First-principles data

GGA-PBE run on ZnAl (#166), ε_biax = +1% in the (0001) plane finished: lattice constant a = 2.901 Å, c-axis lattice parameter = 13.19 Å, ρ_calc = 4.789 g/cm³, average nearest-neighbor distance ⟨d_NN⟩ = 2.763 Å, minimum first-shell coordination distance d_min of Zn = 2.763 Å, longest Zn bond length in the first coordination shell = 2.901 Å
r²SCAN run on ordered W0.75Mo0.25Ge0.5Si1.5 (#12) finished: lattice constant a = 8.534 Å, unit-cell parameter b = 3.239 Å, c-axis lattice parameter = 12.53 Å, ρ_calc = 9.623 g/cm³, average nearest-neighbor distance ⟨d_NN⟩ = 2.603 Å, lattice angle β of the conventional cell = 106.8 degrees